Calculated properties

When magnesium in an interstitial position (Mg_i) in alpha-silicon nitride is calculated with hybrid DFT (HSE06) (remark: the guest may have taken a host atom's site; this charge state isn't settled), the distance from the Mg atom to its nearest neighbour, N (charge -2) is 1.94 Å, the distance from the Mg atom to its nearest neighbour, N (charge -3) is 1.94 Å and the distance from the Mg atom to its nearest neighbour, N (charge -4) is 1.97 Å. We ran DD-RSH-CAM on a magnesium atom occupying a gallium lattice site (MgGa) in wurtzite gallium nitride and found that its distance from the Mg atom to its nearest neighbour, N (charge +1) is 1.98 Å and its displacement of the Mg atom from the lattice site (charge +1) is 0.10 Å.